crystal	symmetry	functional	calculated smallest direct gap [eV]
orthorhombic GeO₄Ti	Cmmm, #65	PW91	1.198